Q: What does DFT-PBEsol give for TiRu2Co2Rh3 (Pmm2)?
A: The average distance between Ru and its 12 nearest neighbours is 2.645 Å.

Task: estimate the DFT-r2SCAN result for IrRu3W4 (Fmm2).
Answer: average distance between Ru and its 12 nearest neighbours 2.761 Å

Q: What does DFT-PBEsol give for Cu6Ni2Ru5Co (Amm2)?
A: The average distance between Ru and its 12 nearest neighbours is 2.576 Å.

Task: estimate the DFT-r2SCAN result for Pt2Ru3Cr (Pm).
Answer: average distance between Ru and its 12 nearest neighbours 2.685 Å and average distance between Pt and its 12 nearest neighbours 2.700 Å

Q: What does DFT-PBEsol give for Ru3Pt3Ag4Cu4 (P-1)?
A: The average distance between Ru and its 12 nearest neighbours is 2.690 Å.